First-principles data

crystal; space group; measured; functional; formation energy per atom [eV atom⁻¹]
Mg2V3O5; R3m; -; r2SCAN+U; -2.49
monoclinic Al5CrH6O12; Pm, No. 6; -; r2SCAN+U; -2.44
tetragonal Cu2K2Se4Ti; P4_2/mcm, No. 132; -; DFT (PBE); -0.96
rhombohedral C2K2MgO6; R-3m, No. 166; -; r2SCAN+rVV10; -2.11
triclinic CsO2Ti; P1, No. 1; -; HSE06 hybrid DFT; -2.40
tetragonal BeNi8Si4Zr; I4/mcm, No. 140; -; r2SCAN meta-GGA; -0.56
Rb2Ca(CO3)2; R-3m; -; r2SCAN meta-GGA; -2.16
tetragonal Cl2Mn; P4_2/mnm, No. 136; Cl2Mn (R-3m): formation enthalpy -482 kJ/mol (298 K); r2SCAN+U; -1.62
monoclinic Li2Se3Sn; Cc, No. 9; -; r2SCAN+rVV10; -0.95
rhombohedral Bi2InTe4Tl; R-3m, No. 166; -; r2SCAN+rVV10; -0.32
rhombohedral AlMn2Ni4Si; R-3m, No. 166; -; r2SCAN meta-GGA; -0.47
cubic Fe3NPt; Pm-3m, No. 221; -; r2SCAN meta-GGA; -0.22
monoclinic Cr3CsS5; C2/m, No. 12; -; DFT (PBE); -0.81
orthorhombic F6ScY; Imma, No. 74; -; DFT (PBE); -4.01
tetragonal V4Zn5; I4/mmm, No. 139; -; DFT (PBE); -0.05
orthorhombic F3STa; Immm, No. 71; -; r2SCAN+rVV10; -2.68